DFT results

compound	symmetry	system	functional	remark	hole conductivity effective mass (directional harmonic mean) [m₀]
Ti2SSe3	-	sheet, on the lattice of Sn2SSe3	rev-vdW-DF2	-	0.252
octalithium plumbate	No. 148	(11-20) plane strained biaxially by -3%	PBEsol	doubtful	1.358
SnLiCsN2	No. 115	(001) plane strained biaxially by +1%	r2SCAN	doubtful	1.574
GeZr2O6	No. 164	-	PBE	-	1.013